DFT-HSE06 predicts that Ti6TaMoCu4 intermetallic in No. 139 (remark: doubtful: the cell and its end members may not have kept one structure) has an energy of mixing from Ti3MoCu2 and Ti3TaCu2 in the P4/mmm structure of 50.02 meV/atom.